DFT results

## HCOOH/Ir(111) with 1.9 EtCp nm⁻² preadsorbed, cell cross-section 1.61 nm^2
rev-vdW-DF2 results
remark: this method missed its lab check on clean surfaces
adsorption energy (negative if bound): -0.61 eV

## SiH<sub>2</sub>Cl<sub>2</sub> on bare Si(111)-(2×2) featuring adatoms and rest atoms, undissociated, 0.65 molecules/nm²
ωB97M-V//r2SCAN+rVV10 results
remark: the same calculation in r2SCAN+rVV10 missed its lab check; at best metastable, as a reacted form is lower in r2SCAN+rVV10
adsorption energy (negative if bound): -0.51 eV